Ge2ZrF8 in C2/m (+1% uniaxial strain along [010]) was studied in r2SCAN+rVV10, where its longest Zr bond length in the first coordination shell equals 2.037 Å and its mean strain normal to the load axis equals -0.117 %. tetragonal Mn₂Zr₂CSn₂ in I4/mmm, tetragonal was studied in LDA (remark: doubtful), where its formation energy per atom equals -0.4 eV per atom. Within r²SCAN, monoclinic GaBr₂I in C2/m, monoclinic (pressurized to 2 GPa) (remark: doubtful) is found to have a mh* (harmonic average over directions) of 1.986 m_e. SrCu3Al2 in P6/mmm was studied in PBEsol, where its average volume per atom equals 17 A^3/atom. orthorhombic Pb₂MgHgTe₄ in Cmmm, orthorhombic was studied in PET-MAD-S 1.6 (machine-learned potential), where its lowest zone-centre optic mode frequency (negative when imaginary) equals -46.85 cm⁻¹. Within r²SCAN, tetragonal MnCo₃Pt₂Ni₂ in P4̄m2, tetragonal is found to have a magnetization M of 1.4 μ_B/atom. Within PBEsol, CrPt6P in P4/mmm is found to have a near-Fermi-level density of states (DOS, window half-width ≈ 0.2 eV) of 1.151 states/eV per atom, a spin polarization near EF of 37.16 %, a largest local magnetic moment (spin contribution) of 2.902 Bohr magnetons, a spin-orbit-induced magnetic anisotropy energy (positive for an easy axis) of 0.647 meV per atom, a magnetocrystalline anisotropy energy density (positive for an easy axis) of 7.107 MJ/m³ and an orbital magnetic moment μL of the most magnetic species of 0.150 Bohr magnetons. Within r²SCAN, tetragonal Sc₂ZrIn in P4/mmm, tetragonal is found to have a near-Fermi-level density of states (DOS, window half-width ≈ 0.2 eV) of 0.846 states/eV per atom, an average band velocity magnitude at EF of 3.327 10⁵ m/s, a G_VRH of 45.21 GPa, a VRH Young's modulus of 113.1 GPa, a C11 of 134.9 GPa and a C12 of 28.21 GPa. trigonal CoNiCuAl₂ in P3m1, trigonal (pressurized to 12 GPa) was studied in r²SCAN, where its volumetric strain equals -6.639 %. Within PBEsol+DMFT, Hf2Fe2In in P4/mbm (on the lattice of Ti2Fe2In) is found to have a theoretical energy band gap of 0.0 eV. CoSi2 in C2/m was studied in PBEsol, where its density equals 5.169 g/cm3, its ⟨dNN⟩ equals 2.283 Å, its cell length a equals 7.942 Å, its lattice constant b equals 3.257 Å, its unit-cell edge length c equals 6.616 Å and its β angle of the conventional unit cell equals 120.2 deg. As measured, CoSi2 (cubic, Fm-3m) has a density of 4.9 g/cm³ (298 K). cubic Ba₂GaVO₆ in Fm3̄m, cubic was studied in DD-RSH-CAM, where its theoretical energy band gap equals 3.7 eV. Within HSE03, orthorhombic CuCo₅ in Cmmm, orthorhombic ((100) biaxial strain, ε = +2.25%) is found to have a magnetization M of 1.6 μ_B/atom. monoclinic Pb₆Zn₄Se₂TeS₇ in Pm, monoclinic was studied in r²SCAN (remark: doubtful), where its CBM effective mass equals 0.47 m_e. A free-standing 2D crystal of CdPb₅O₆ was studied in r2SCAN+rVV10 (remark: doubtful), where its EA equals 2.1 eV. Within PBEsol, orthorhombic Nb₄N₃ in Cmmm, orthorhombic is found to have a near-Fermi-level density of states (DOS, window half-width ≈ 0.2 eV) of 0.442 states/eV per atom.